Computed values

LDA on r2SCAN+rVV10 geometries run on a free-standing (111) film of 5 cation layers cut from monoclinic (P21/c) Hf0.5Zr0.5O2, Hf and Zr in alternate planes, at -3% biaxial strain, bare (remark: not checked against measurements) finished: surface energy (mean of both faces, relative to the equally strained crystal) = 1.52 J m-2, energy difference ΔE relative to the undeformed monoclinic (P21/c) bulk crystal = 471.3 meV per cation, E_bulk(parent crystal, same strain) − E_bulk(monoclinic P21/c, unstrained) = 34.3 meV per cation, vacuum-level difference ΔE_vac between the two sides (absolute value) = 0.04 eV
r2SCAN+rVV10 run on free-standing ZrO₂ slab (parent phase: monoclinic P21/c, orientation: (010), cation layers: 6), H₂O uptake: 1 per 27 Å² per face (remark: this method missed its lab check) finished: surface energy (mean of both faces, relative to the crystal and free H2O at 0 K) = 0.76 J m-2, [E(slab + n H₂O) − E(bare slab) − n E(H₂O)]/n = -1.415 eV
r2SCAN+rVV10 run on free-standing HfO₂ slab (parent phase: monoclinic P21/c, orientation: (011), cation layers: 8), per face and per 37 Å² cell: 1 O exchanged, each for 2 F (remark: not checked against measurements) finished: surface energy (mean of both faces, relative to the crystal and free HF and H2O at 0 K) = 0.49 J m-2, E − E_ref (ref.: bulk monoclinic P21/c with isolated HF and H₂O at 0 K) = 143.4 meV per cation, reaction energy ΔE_r of the pristine film with HF, releasing H₂O, per O replaced by 2 F (negative if favourable) = -3.468 eV, vacuum-level difference ΔE_vac between the two sides (absolute value) = 0.00 eV, ionisation energy change ΔIE from the bare film (bulk band-edge reference, two-face average) = 1.95 eV